DFT results

Calculations on a lanthanum–hydrogen defect pair (La_Hf–H_i) in monoclinic HfO2 (charge -1, spin 1/2, about C1 symmetry, nucleus: O with 4 Hf at 2.09 to 2.38 Å, 2.18 Å from the atom with the most spin) with PBEsol on HSE06 geometries (remark: this charge is never the stable one) yield a ¹⁷O A_iso of 1.21 MHz, an A_dip(¹⁷O) (A∥ = A_iso + 2A_dip) of -5.10 MHz, a CQ(¹⁷O) of 0.84 MHz and a spin density integrated over the atom's Voronoi cell of 0.069 electrons. Calculations on a fluorine–fluorine defect pair (F_i–F_i) in quartz (SiO2) (P3221) (charge -1, spin 1/2, about C1 symmetry, nucleus: O with 2 Si at 1.66 to 1.85 Å, with the most spin) with PBEsol on HSE06 geometries (remark: this charge is never the stable one; HSE06, which gave the structure, may spread the hole too far) yield a ¹⁷O A_iso of -30.1 MHz, an A_dip(¹⁷O) (A∥ = A_iso + 2A_dip) of -69.8 MHz and a spin density integrated over the atom's Voronoi cell of 0.449 electrons.